Nb6Ta3Mo2Ti in Immm / rMS-RPBEl (remark: doubtful: it includes the strain energy of another functional's geometry) / excess enthalpy over a mechanical mixture of Immm Nb₆Mo₅Ti and Immm Nb₆Ta₅Ti 4.304 meV/atom